Simulation summary

Nb4B2SnTe (P-6m2), -2.4% uniaxial strain along [11-20] by MACE-MPA-0 (machine-learned potential) => E$_{strain}$ 5.767 meV/atom, axial stress under uniaxial loading (tensile positive) -4.766 GPa
BaSeSO6 (R3), -0.8% biaxial strain in the (0001) plane by rVV10 => E$_{strain}$ 0.305 meV/atom, half-trace of the in-plane stress tensor (compression negative) -0.293 GPa